Ge₃Si₅ (space group Amm2, no. 38), +3% biaxial strain in the (001) plane by DFT (r2SCAN) -> lowest Γ-point phonon frequency excluding acoustic modes (imaginary reported as negative) 89.51 cm^-1
AlB2N2P (space group Cm) by DFT (LDA) -> lowest Γ-point phonon frequency excluding acoustic modes (imaginary reported as negative) -36.04 cm^-1
MoSi3C4 (space group P3m1) by GFN1-xTB (tight binding) -> lowest Γ-point phonon frequency excluding acoustic modes (imaginary reported as negative) 87.13 cm^-1
BaHfZn₂ (space group P4/mmm, no. 123), -2% uniaxial strain along [110] by DFT-PBEsol -> lowest Γ-point phonon frequency excluding acoustic modes (imaginary reported as negative) 62.44 cm^-1
Ba₂SrZr₃O₉ (space group Cmmm, no. 65) by MACE-MPA-0 (machine-learned potential) -> lowest Γ-point phonon frequency excluding acoustic modes (imaginary reported as negative) -65.91 cm^-1
PdCl₂ (space group C2/m, no. 12) by r²SCAN+rVV10 -> lowest Γ-point phonon frequency excluding acoustic modes (imaginary reported as negative) 52.02 cm^-1
Cu2ScAlO4 (space group P-3m1) by MACE-MPA-0 (machine-learned potential) -> lowest Γ-point phonon frequency excluding acoustic modes (imaginary reported as negative) 58.93 cm^-1
HfV₂TaN₄ (space group P3m1, no. 156) by PET-OMAD-S (machine-learned potential) -> lowest Γ-point phonon frequency excluding acoustic modes (imaginary reported as negative) 50.68 cm^-1
2H-SiGe, +2.4% biaxial strain in the (10-10) plane, other dimensions held by PET-OMat-S (machine-learned potential) -> lowest Γ-point phonon frequency excluding acoustic modes (imaginary reported as negative) 77.75 cm^-1
L12 LaSn3 (space group Pm-3m) by MACE-MPA-0 (machine-learned potential) -> lowest Γ-point phonon frequency excluding acoustic modes (imaginary reported as negative) 33.73 cm^-1
RhCoAl₂ (space group P4/mmm, no. 123), +1.5% uniaxial strain along [100], other dimensions held by MACE-MPA-0 (machine-learned potential) -> lowest Γ-point phonon frequency excluding acoustic modes (imaginary reported as negative) 158.3 cm^-1
4H hexagonal Ag, -0.75% uniaxial strain along [1-100] by EAM (force field) -> lowest Γ-point phonon frequency excluding acoustic modes (imaginary reported as negative) 48.47 cm^-1